DFT results

Compound  Case  Functional  Remark  Result
an isolated pair of neutral Fe and Co atoms  lowest electronic state found, head-on collision, by centre-of-mass energy  scalar-relativistic ωB97M-V  not checked against measurements  turning-point distance for a collision energy of 1 eV 1.746 Å; turning-point distance for a collision energy of 3 eV 1.599 Å; turning-point distance for a collision energy of 10 eV 1.358 Å; turning-point distance for a collision energy of 30 eV 1.131 Å; turning-point distance for a collision energy of 100 eV 0.909 Å; turning-point distance for a collision energy of 300 eV 0.708 Å
an isolated pair of neutral Tc and I atoms  lowest electronic state found, classical scattering by the repulsive part of the potential, by centre-of-mass energy  scalar-relativistic r2SCAN  not checked against measurements  momentum-transfer cross section at 100 eV 5.55 Å²; momentum-transfer cross section at 300 eV 3.54 Å²; momentum-transfer cross section at 1000 eV 1.95 Å²; momentum-transfer cross section at 3000 eV 1.06 Å²
rutile TiO₂ with 1 Ti replaced by Mg and 2 interstitial hydrogen in a supercell of 8 formula units  space group Cm, lowest-energy configuration sampled, fully relaxed at zero pressure, a ≤ b in the parent rutile frame  PBEsol on r2SCAN+rVV10 geometries  not checked against measurements  mean O Born charge Z* parallel to a -2.61 e; bb component of the Born effective charge tensor averaged over O sites -2.66 e; avg. O Born effective charge (BEC, cc component) -3.19 e; mean H Born charge Z* parallel to a 0.78 e; bb component of the Born effective charge tensor averaged over H sites 0.54 e; avg. H Born effective charge (BEC, cc component) 0.41 e
SiO2 on Si(001) under 1.5% biaxial compression  Si atom (bonded to 4 Si at 2.31 to 2.34 Å; 4.4 Å from the defect's centre; 7.7 Å into the Si from the interface) at interstitial H (charge -1; 9.0 Å into the Si from the interface) in a stack  r2SCAN ΔSCF on HSE06 geometries  atoms' shifts narrowly missed their lab check; one small model of the interface; the frozen core made Si's shifts 12% too large in test molecules  Si 2p core-level shift (CLS) referenced to the same atom in the defect-free cell -0.31 eV